Calculations on Hf2 Nb1 O8 Ti1 (Cm) with LDA (remark: doubtful: it includes the strain energy of another functional's geometry) yield an E_f of -3.5 eV atom⁻¹. With MACE-MPA-0 (machine-learned potential), we obtain for BiS (P-3m1) (remark: doubtful: it includes the strain energy of another functional's geometry) an E_f of -0.3 eV atom⁻¹. With GGA-PBEsol, we obtain for Ge1 O4 Zn2 (I-42d) an E_f of -1.6 eV atom⁻¹. Calculations on A15 V3Pd (Pm-3n) with r²SCAN yield an E_f of -0.1 eV atom⁻¹. With SevenNet-0 (machine-learned potential), we obtain for Cu2 H12 Si1 Sn1 (P-1) an E_f of 0.1 eV atom⁻¹. Calculations on Bi1 La1 O3 (C2/m) with MACE-MPA-0 (machine-learned potential) yield an E_f of -2.4 eV atom⁻¹. With MACE-MPA-0 (machine-learned potential), we obtain for Cu2 Ni1 Pt5 (R-3m) an E_f of 0.0 eV atom⁻¹. With SevenNet-0 (machine-learned potential), we obtain for Au1 Cu1 Hf1 In1 (F-43m) an E_f of -0.3 eV atom⁻¹. Calculations on Gd3Co6Ga2 (Im-3m) with PBE+U yield an E_f of -0.3 eV atom⁻¹. Calculations on La1 Si2 Sr1 Zn2 (P-3m1) with HSE (remark: doubtful: it includes the strain energy of another functional's geometry) yield an E_f of -0.6 eV atom⁻¹. With r²SCAN, we obtain for MnCo7 (Im-3m) an E_f of -0.1 eV atom⁻¹. With r²SCAN, we obtain for η-AuSn4 (Ccce) an E_f of 0.0 eV atom⁻¹. Experimentally, AuSn4 (η, PtSn4 type, Aea2) has a formation enthalpy of -39.5 kJ/mol, or -0.0819 eV/atom.